DFT results

* Mo3S5Se [P3m1]: DFT (LDA) theoretical bandgap energy 0.59 eV
* RbNbTe3 [Cmc21, no. 36]: hybrid DFT (HSE06) theoretical bandgap energy 0.00 eV